DFT results

r2SCAN+D3(BJ) gives LuBi3O4Br4 in I4mm a V/N of 20.6 Å³ per atom.
rVV10 gives Sn2SiS2Se4 in P3m1, No. 156 a V/N of 24.3 Å³ per atom.